Simulation summary

- SiO$_{2}$ film on (11-20)-oriented 4H-SiC, C atom (bonded to 3 Si at 1.78 to 1.79 Å; 2.1 Å from the defect's centre; 3.5 Å into the 4H-SiC from the interface) at a Si vacancy (charge -3; spin moment 1 μB; 5.3 Å into the 4H-SiC from the interface) in a stack: r2SCAN ΔSCF on HSE06 geometries (remark: atoms' shifts narrowly missed their lab check; one small model of the interface; the mean of any spin-split line) ΔE$_{B}$(C 1s) relative to the mean E$_{B}$ inside the 4H-SiC without the defect -2.95 eV
- isolated ZnO(0001) slab of 6 cation planes built from the P6_3mc wurtzite phase, 2×2 supercell, 4 Cl⁻ adsorbed on the positive surface and as many H⁺ on the negative surface per 36 Å² cell: PBEsol on r2SCAN+rVV10 geometries (remark: not checked against measurements; some molecules are loosely bound and turn easily; sensitive to the arrangement of H) vacuum level difference between the polar faces (positive minus negative) 3.04 eV